Calculated properties

Q: What does r2SCAN+rVV10 give for the band of the antisymmetric C-H stretch of CH2 bonded to C and Ir (one mode per cell) at the reacting site after the step ZnEt* → Zn* + Et* (earlier: ZnEt2 dissociates at its bond to Et) on pristine Ir(111) (1.0 nm² surface cell) (remark: noisy force constants; the product may have lower forms)?
A: The Cartesian interatomic force constant along the bond is 29.3 eV/Å².

Task: estimate the r2SCAN+rVV10 result for the band of the C-H stretch of CH3 bonded to N (the highest in wavenumber of 3 such; one mode per cell) at the reacting site after the step O-H* + Hf(NMe2)4 → O-Hf(NMe2)3* + HNMe2 on (OH + H)/AlN(10-10) at full coverage (one OH atop each surface Al, one H atop each surface N) (0.9 nm² surface cell) (remark: noisy force constants; the product may have lower forms).
Answer: Cartesian interatomic force constant along the bond 29.1 eV/Å²